Computed values

Q: What does rev-vdW-DF2 give for the H-transfer step from adsorbed CH2CHCHCH to the Ru(0001) surface, CH2CHCHCH* → CHCHCHCH* + H* (remark: this method missed its lab check)?
A: The activation barrier from the adsorbed reactant is 0.32 eV.

Task: estimate the RPBE//rev-vdW-DF2 result for splitting of MoO2(CH3)Br* into co-products MoO2Br* and CH3* on the (111) face of molybdenum.
Answer: activation barrier from the adsorbed reactant 0.02 eV